First-principles data

formula	case	method	remark	molecular adsorption energy (negative if bound) [eV]
a-SiO$_{2}$ with a surface OH coverage of 4.1 per nm²	HfCl4 adsorbed, surface cell area 1.45 nm²	HSE06-D3(BJ)//r2SCAN+rVV10	not checked against measurements; one patch of a glass that a learned potential made; the slab has a lower form	-1.36